* white P (P-1): r2SCAN+D3(BJ) longest P bond length in the first coordination shell 2.195 angstrom
* Li3HF2 (P-3m1): rev-vdW-DF2 mean atomic volume 8 Å³/atom